First-principles data

PBEsol predicts that Si: the Si(001) surface with 1 Cl, 1 F and 2 H added, structure e4e2f5 has an E − E_initial of 0.01 eV.
PBEsol predicts that SiO2: α-quartz with 1 C and 2 H added, in charge state +2, structure 7d1ea8 has an E − E_initial of -4.47 eV.
PBEsol predicts that SiC: 4H-SiC with 2 Al, 1 C and 1 N added, and 2 Si removed, in charge state −2, structure 6a67b8 has an E − E_initial of -3.20 eV.
PBEsol gives BN: monolayer hexagonal BN with 1 O added, and 2 B and 1 N removed, structure 0bafca an E − E_initial of -0.94 eV.
PBEsol predicts that HfO2: the (−111) surface of monoclinic HfO2 with 5 F and 1 H added, and 2 O removed, structure e0f8da has an E − E_initial of -0.23 eV.
r2SCAN gives Ge: germanium with 2 O added and 1 Ge removed, in charge state −2, structure 58caa9 an E − E_initial of -0.43 eV.